r2SCAN run on antiperovskite Mn3NiN (Pm-3m) finished: E_form = -0.36 eV/atom